Simulation summary

Zr3Fe4Si4 in Immm; r2SCAN meta-GGA; density: 6.24 g/cm³; energy above competing phases: 19 meV/atom; cohesive energy: 5.57 eV/atom; states at Fermi level: 0.48 per eV per atom
ThSi2-type barium digermanide; r2SCAN meta-GGA; root-mean-square Fermi velocity: 4.60 10⁵ m/s; plasma frequency along a: 2.94 eV; plasma frequency along b: 2.94 eV; plasma frequency along c: 2.28 eV
Sn2Pd3Ba in P6mm; r2SCAN meta-GGA; bulk modulus: 85 GPa
CoAsS (cobalt sulfarsenide) in Pmn2_1; HSE06 hybrid DFT; lattice thermal conductivity in its best direction at 300 K by the Boltzmann equation in HSE06: 59.15 W/(m K)
IrSbTe in P2_13; HSE06 hybrid DFT; calculated least direct gap: 1.61 eV
Ga2CuAsS2 in I-4m2; r2SCAN meta-GGA; lattice thermal conductivity in its best direction at 300 K by the Boltzmann equation in r2SCAN: 11.47 W/(m K)
monoclinic CoSb2 in P21/c; r2SCAN+rVV10; net moment: 0.00 μB/atom
Cr2B (dichromium boride) in Fddd; DFT (PBEsol); bulk modulus: 316 GPa
Ta2Cu in I4/mmm; r2SCAN meta-GGA; net moment: 0.00 μB/atom
ZnBe3Te4 in I-42m, temperature: 300; r2SCAN+rVV10; lattice thermal conductivity in its best direction at 300 K by the Boltzmann equation in r2SCAN: 23.76 W/(m K); mean lattice thermal conductivity with one isotope of each element at 300 K by the Boltzmann equation in r2SCAN: 25.71 W/(m K); share of the heat-carrying phonons' scattering that is by four-phonon collisions at 300 K by the Boltzmann equation in r2SCAN: 7.5 %; free path beyond which half of the heat is carried at 300 K by the Boltzmann equation in r2SCAN: 162.3 nm; lattice thermal conductivity along a at 300 K by the Boltzmann equation in r2SCAN: 23.76 W/(m K); lattice thermal conductivity along b at 300 K by the Boltzmann equation in r2SCAN: 23.76 W/(m K)
ZnCuBa2 in P6_3/mmc; r2SCAN meta-GGA; London penetration depth without defects in r2SCAN, with any correction for spin-orbit coupling: 69 nm; coherence length without defects in r2SCAN, with any correction for spin-orbit coupling: 1037 nm; product of λ and the phonons' mean square energy in r2SCAN, with any correction for spin-orbit coupling: 38 meV²; logarithmic mean energy of the phonons that couple in r2SCAN, with any correction for spin-orbit coupling: 6.4 meV
Li3YIn4 in R-3m; anisotropic Eliashberg theory in r2SCAN; superconducting temperature by anisotropic Eliashberg theory in r2SCAN, with any correction for spin-orbit coupling: 3.7 K
ZrLa3O in Pm-3m; r2SCAN+rVV10; shear modulus: 30 GPa; Young's modulus: 79 GPa
Al3ZnPd4 in R3; r2SCAN meta-GGA; shear modulus: 47 GPa; Young's modulus: 128 GPa
V3Sc2O8 in Cmc2_1; r2SCAN meta-GGA (remark: the magnetic order is undecided); net moment: 0.38 μB/atom
BeZn3S4 in I-42m, temperature: 300, grain: 20; Boltzmann equation in r2SCAN; mean lattice thermal conductivity at 300 K by the Boltzmann equation in r2SCAN: 18.91 W/(m K); lattice thermal conductivity in its worst direction at 300 K by the Boltzmann equation in r2SCAN: 18.54 W/(m K); ratio of the best direction's lattice thermal conductivity to the worst's at 300 K by the Boltzmann equation in r2SCAN: 1.06; mean width of the phonons, as a share of their frequency, at 300 K by the Boltzmann equation in r2SCAN: 0.74 %; share of the lattice thermal conductivity that is tunnelling between modes at 300 K by the Boltzmann equation in r2SCAN: 0.54 %; mean lattice thermal conductivity in r2SCAN at 300 K in grains of 20 nm: 2.91 W/(m K)
ZnBa3O4 in R-3c; HSE06 hybrid DFT; calculated band gap: 3.47 eV
CIF3 (trifluoroiodomethane) in Cmce, (001) face; r2SCAN+rVV10; surface energy: 0.07 J/m2
ZnSr2Li2 in Immm; r2SCAN+rVV10; density: 2.80 g/cm³; energy above competing phases: 54 meV/atom; cohesive energy: 1.79 eV/atom; states at Fermi level: 0.68 per eV per atom
K4Ta3NbO12 in R-3m; HSE06 hybrid DFT; calculated band gap: 3.34 eV
Au7Rh in Fm-3m; r2SCAN meta-GGA; shear modulus: 17 GPa; Young's modulus: 49 GPa
cubic perovskite strontium nickelate; r2SCAN meta-GGA; ratio of the second-greatest to the greatest of the three principal plasma energies: 1; share of sunlight that a flat surface absorbs: 42 %; transmittance of daylight through a film 200 nm thick: 0.00 %; plasmonic quality −ε1/ε2 at 555 nm: 0.92; reflectance at 555 nm: 55 %; contrast of the reflectance between polarisations at 555 nm: 0 points
Gd3AsS2 in P-3m1; Meep, on r2SCAN+rVV10; wire-grid extinction ratio at 193 nm: 30.4 dB; wire-grid transmittance at 193 nm: 27 %
Fe4Mn5O12 in P-1; r2SCAN+U; net moment: 0.14 μB/atom